First-principles data

r²SCAN ΔSCF on r²SCAN+rVV10 geometries run on adsorbate-free Ir (111) facet, N atom (in C9H17N2Zr; bonded to 2 C and Zr, and to Ir of the surface; one of 2 alike) of reacted ZrCp(NMe2)3 (split into C9H17N2Zr (on Ir) and C2H6N (on Ir)), coverage = 0.98/nm2 (remark: not checked against measurements; other products may be lower) finished: N 1s core-electron binding energy shift ΔCEBE relative to N with 2 C and Zr as bonded neighbours in ZrCp(NMe2)3 vapour, after adding the work function of the surface without the adsorbate = 1.27 eV, initial-state part of the N 1s shift (relative to N bonded to 2 C and Zr in gaseous ZrCp(NMe2)3, after adding the adsorbate-free surface's work function) = 3.58 eV, final-state (screening) part of the N 1s shift (relative to N bonded to 2 C and Zr in gaseous ZrCp(NMe2)3, after adding the adsorbate-free surface's work function) = -2.31 eV
RPBE//rev-vdW-DF2 run on reaction Co(tmeda)* → Co* + tmeda* on Co/Si-terminated CoSi(100), tmeda: tetramethylethylenediamine (remark: this method puts whole depositions too far uphill) finished: energy of reaction with all species adsorbed separately = 0.44 eV